[HSE06] Y2AgGaO5 (P31m): calculated band gap = 3.8 eV
[BEEF-vdW, on RPBE's structures] TiGeSi (Cmcm), (010) surface: adsorption energy of CO by BEEF-vdW = -0.88 eV
[r2SCAN] Ca2MoTc2O12 (C2/c): energy of formation = -2.2 eV per atom
[r2SCAN] Li2BaAl2O2N2 (P42/m): net moment = 0.0 μB per atom